Calculated properties

1. (100) Cd<sub>2</sub>HgS<sub>2</sub>Te surface (I-4m2, no. 119), film thickness 6.5 Å: DFT-PBEsol ionization potential (IP) 5.24 eV
2. InAl<sub>2</sub>P<sub>3</sub> (R3, no. 146), neutral P vacancy (site 4 of 4), supercell size: 48 atoms: DFT-HSE06 calculated largest gap near E<sub>F</sub> 1.452 eV, calculated E<sub>gap</sub> (HOMO-LUMO) 0.000 eV, net magnetic moment of the simulation cell (spin only) 1 μ_B, maximum site-projected spin moment 0.074 μ_B
3. RuCo<sub>3</sub>Si<sub>8</sub> (Fmmm, no. 69), substitutional Au impurity at the Co site (site 2 of 2), substitution level 1/6: DFT-HSE06 (remark: doubtful: it includes the strain energy of another functional's geometry) energy of substitution 0.91 eV
4. Y<sub>2</sub>Pt<sub>3</sub>PdGe<sub>4</sub> (C222, no. 21): DFT-r2SCAN unit cell dimension a 6.042 Å, unit-cell edge length b 6.044 Å, cell length c 10.08 Å
5. Cr<sub>4</sub>Ru<sub>8</sub>Be<sub>3</sub>Sn (Pm-3m, no. 221): MACE-MPA-0 (machine-learned potential) volume 12.7 Å³/atom
6. In<sub>2</sub>AlGa<sub>3</sub>P<sub>6</sub> (Cm, no. 8): PET-OMAD-S (machine-learned potential) formation energy -0.22 eV/atom
7. Co8Au (I4/mmm), (001) surface, 3.5 Å film: DFT-HSE06 calculated band gap E<sub>g</sub> 0.00 eV
8. Mg3Gd2Ni2 (Cmmm), (110) surface, 11.4 Å film: DFT-HSE06 electronic DOS in a window of about ±0.2 eV centered on the Fermi energy 0.490 states/eV per atom, spin polarisation in the vicinity of the Fermi level 16.79 %, maximum site-projected spin moment 7.196 μ_B